Calculated properties

compound & symmetry & theory & result \\
\hline
Hf1 K2 O5 Ti1 & Cmc2$_{1}$ & r²SCAN & electron occupation of the 3p subshell per potassium atom 6.0; band center ε_3p − E$_{VBM}$ of occupied K states -11.67 eV; electron occupation of the 5d subshell per hafnium atom 1.7; band center ε_5d − E$_{VBM}$ of occupied Hf states -2.57 eV; electron occupation of the 3d subshell per titanium atom 2.0; band center ε_3d − E$_{VBM}$ of occupied Ti states -2.63 eV \\
Ba1 Ge2 Ru2 Sr1 & P4mm & r²SCAN & electron occupation of the 5p subshell per barium atom 5.9; centre of gravity of the occupied Ba 5p states with respect to the Fermi energy -13.88 eV; electron occupation of the 4d subshell per ruthenium atom 7.7; centre of gravity of the occupied Ru 4d states with respect to the Fermi energy -2.06 eV; electron occupation of the 4s subshell per germanium atom 1.5; centre of gravity of the occupied Ge 4s states with respect to the Fermi energy -8.84 eV \\
Al3 Hf2 N3 Sc4 & C2/c & r²SCAN & electron occupation of the 2p subshell per nitrogen atom 4.1; centre of gravity of the occupied N 2p states with respect to the Fermi energy -4.59 eV \\
Mo3 Se3 Tl1 & P6$_{3}$/m & r²SCAN & electron occupation of the 6s subshell per thallium atom 1.9; centre of gravity of the occupied Tl 6s states with respect to the Fermi energy -5.93 eV; electron occupation of the 6p subshell per thallium atom 0.9; electron occupation of the 4d subshell per molybdenum atom 5.1; centre of gravity of the occupied Mo 4d states with respect to the Fermi energy -3.18 eV; electron occupation of the 4p subshell per selenium atom 4.5 \\
C$_{12}$H$_{11}$Br$_{2}$NO$_{2}$ & P$\bar{1}$ & r2SCAN+rVV10 & electron occupation of the 2p subshell per nitrogen atom 3.6; band center ε_2p − E$_{VBM}$ of occupied N states -5.78 eV; electron occupation of the 4p subshell per bromine atom 5.0; band center ε_4p − E$_{VBM}$ of occupied Br states -3.31 eV \\
O12 Pr1 Sb5 & R$\bar{3}$m & r²SCAN & electron occupation of the 2p subshell per oxygen atom 5.0; band center ε_2p − E$_{VBM}$ of occupied O states -2.34 eV \\
Cs2Np2O7 & C2/m & r2SCAN+U & electron occupation of the 2p subshell per oxygen atom 4.5; band center ε_2p − E$_{VBM}$ of occupied O states -2.35 eV \\
Al3 Zn3 Zr2 & Pmmm & r²SCAN & electron occupation of the 4d subshell per zirconium atom 3.8; centre of gravity of the occupied Zr 4d states with respect to the Fermi energy -2.04 eV; electron occupation of the 3d subshell per zinc atom 9.9; centre of gravity of the occupied Zn 3d states with respect to the Fermi energy -7.40 eV; electron occupation of the 3p subshell per aluminum atom 2.5; centre of gravity of the occupied Al 3p states with respect to the Fermi energy -3.27 eV \\
Br12 Cd5 Ge1 & C2/m & r2SCAN+rVV10 & electron occupation of the 4d subshell per cadmium atom 10; band center ε_4d − E$_{VBM}$ of occupied Cd states -7.78 eV; electron occupation of the 4s subshell per germanium atom 2.0; band center ε_4s − E$_{VBM}$ of occupied Ge states -5.95 eV; electron occupation of the 4p subshell per germanium atom 1.7; electron occupation of the 4p subshell per bromine atom 5.5 \\
In2 Ni1 Sc2 Sn4 & Cmmm & r²SCAN & electron occupation of the 5p subshell per indium atom 2.1; centre of gravity of the occupied In 5p states with respect to the Fermi energy -3.66 eV; electron occupation of the 5s subshell per tin atom 1.4; centre of gravity of the occupied Sn 5s states with respect to the Fermi energy -7.31 eV; electron occupation of the 5p subshell per tin atom 2.8; centre of gravity of the occupied Sn 5p states with respect to the Fermi energy -2.97 eV \\
La3 Si1 & Cmcm & r²SCAN & electron occupation of the 5d subshell per lanthanum atom 2.2; centre of gravity of the occupied La 5d states with respect to the Fermi energy -1.29 eV; electron occupation of the 4f subshell per lanthanum atom 0.1; centre of gravity of the occupied La 4f states with respect to the Fermi energy -1.01 eV; electron occupation of the 3p subshell per silicon atom 2.9; centre of gravity of the occupied Si 3p states with respect to the Fermi energy -1.85 eV \\
Ag1 Pd2 Te4 & Fd$\bar{3}$m & r2SCAN+rVV10 & electron occupation of the 5p subshell per tellurium atom 4.2; centre of gravity of the occupied Te 5p states with respect to the Fermi energy -3.38 eV \\
Al1 Ga5 Ir6 & Immm & r²SCAN & electron occupation of the 3p subshell per aluminum atom 2.1; centre of gravity of the occupied Al 3p states with respect to the Fermi energy -5.82 eV \\
LaC & C2/m & r2SCAN+rVV10 & electron occupation of the 5d subshell per lanthanum atom 1.9; centre of gravity of the occupied La 5d states with respect to the Fermi energy -2.25 eV; electron occupation of the 4f subshell per lanthanum atom 0.1; centre of gravity of the occupied La 4f states with respect to the Fermi energy -2.22 eV; electron occupation of the 2p subshell per carbon atom 2.9; centre of gravity of the occupied C 2p states with respect to the Fermi energy -4.14 eV \\
Gd9Bi5O5 & P4/n & r²SCAN & electron occupation of the 5d subshell per gadolinium atom 1.7; centre of gravity of the occupied Gd 5d states with respect to the Fermi energy -3.89 eV; electron occupation of the 4f subshell per gadolinium atom 7.1; centre of gravity of the occupied Gd 4f states with respect to the Fermi energy -6.25 eV; electron occupation of the 6s subshell per bismuth atom 1.6; centre of gravity of the occupied Bi 6s states with respect to the Fermi energy -11.39 eV \\
C$_{16}$H$_{18}$CuO$_{10}$ & P$\bar{1}$ & r2SCAN+rVV10 & electron occupation of the 3d subshell per copper atom 9.2; band center ε_3d − E$_{VBM}$ of occupied Cu states -1.84 eV; electron occupation of the 1s subshell per hydrogen atom 0.6; band center ε_1s − E$_{VBM}$ of occupied H states -6.45 eV; electron occupation of the 2p subshell per carbon atom 2.7; band center ε_2p − E$_{VBM}$ of occupied C states -5.05 eV \\